Computed values

When TiCu2Al (Fm-3m) (-0.8% biaxial strain in the (001) plane) is calculated with PBEsol (remark: without LO-TO splitting), the highest zone-center phonon is 300 cm⁻¹. We ran r²SCAN on ordered SnS0.25Se0.75 (Pmmm) and found that its density is 5.834 g/cm³, its mean distance to the nearest neighbour is 2.958 Å, its lattice constant a is 4.206 Å, its lattice constant b is 5.981 Å, its lattice constant c is 8.415 Å and its mean distance from the Sn site to its 6 nearest neighbours is 2.980 Å. When Sc2ZrN3 (P-3m1) is calculated with HSE06, the calculated band gap is 0.0 eV. When SnC (P42/mnm) is calculated with SOGGA11 (remark: doubtful), the static dielectric constant is 14.